Computed values

CuInTeS (space group I212121); r2SCAN meta-GGA; shear modulus: 23 GPa; tensile modulus: 62 GPa
platinum cadmium antimonide Pt2CdSb (space group No. 225), (310) surface; r2SCAN+rVV10; surface formation energy: 0.76 J m⁻²
SrAs2O6 (space group No. 193); r2SCAN meta-GGA; bulk modulus B: 125 GPa
wurtz-stannite Cu2HgSiS4; the study of doping limits (r2SCAN+rVV10, against HSE06's band edges); upper limit of the Fermi level under n-type doping, measured down from the CBM: 0.74 eV; p-type doping limit above the VBM: 0.14 eV